crystal	space group	functional	formation enthalpy [eV/atom]
CsAgH2	Immm	DFT (r2SCAN)	-0.12